With a collision-limit estimate on CCSD(T)//PBE0-D3(BJ), we obtain for the gas-phase reaction SiHMe(OEt)2 → SiHMe(OEt) + OEt (remark: not checked against measurements) a log10 of an upper bound on the high-pressure rate constant in s⁻¹ (200 °C) of -35.3, a log10 of an upper bound on the high-pressure rate constant in s⁻¹ (300 °C) of -25.5 and a log10 of an upper bound on the high-pressure rate constant in s⁻¹ (400 °C) of -18.7. Calculations on gaseous PH(CF3) (name: hydrido(trifluoromethyl)phosphorus) with binary-encounter-Bethe (BEB) theory on Hartree-Fock orbitals with an ωB97M-V threshold (remark: not checked against measurements) yield a peak total electron-impact ionization cross section of 7.44 Å² and an electron energy at the peak of the ionization cross section of 97 eV. With rev-vdW-DF2, we obtain for one As-for-Si substitution 1.5 Å deep in IrSi(011) with Si termination (axes b < a < c) (remark: this method missed its lab check on pure metals) a substitution energy (As taken from gaseous AsH3 minus 3/2 H2, Si returned to solid Si) of 0.09 eV. With DFT-r2SCAN, we obtain for mode I cleavage on (110) in BN (boron nitride) (space group #216) (cut between atomic planes 1.28 Å apart, with B and N outermost on both sides) (remark: on a k-mesh that may miss the band edges) a theoretical band gap (at a rigid opening of 1.4 Å) of 3.20 eV, a theoretical band gap (at a rigid opening of 1.9 Å) of 2.88 eV, a theoretical band gap (at a rigid opening of 2.6 Å) of 2.80 eV and a theoretical band gap (at a rigid opening of 3.6 Å) of 2.79 eV.